Calculated properties

Task: estimate the HSE06 result for In3GaBSb5 (R3m, no. 160).
Answer: calculated bandgap 0.0 eV

Task: estimate the PBEsol result for TiPbSe (P4/nmm, no. 129) (keeping the TiGeSe lattice).
Answer: calculated bandgap 0.0 eV

Task: estimate the vdW-DF2 result for C2H8FNOGe (P-1) (at 4.5 GPa).
Answer: V/N 8 Å3/atom

Q: What does r2SCAN give for Sc2Fe2CSn2 (C2/m) (spins alternating (010) planes)?
A: The calculated density is 6.163 g/cm³ and the average nearest-neighbor distance is 2.217 angstrom.

Q: What does PBEsol give for Pd2Si3 (P63/mmc)?
A: The V/N is 16 Å3/atom.

Q: What does HSE06+D3 give for silicon(IV) chloride (I-43m, no. 217) (at a pressure of 1 GPa)?
A: The calculated minimum vertical band gap is 7.498 eV and the orientationally averaged effective hole mass (harmonic average) is 1.823 m₀.

Task: estimate the PET-OMAD-S+D3(BJ) (machine-learned potential) result for Sn3SiS4Se4 (P2/m) (remark: doubtful: it relaxed to a cell whose proportions differ from the given one's by over 8%).
Answer: V/N 21 Å3/atom

Q: What does MACE-MPA-0 (machine-learned potential) give for Zr3CdC (Cmcm, no. 63)?
A: The V/N is 19 Å3/atom.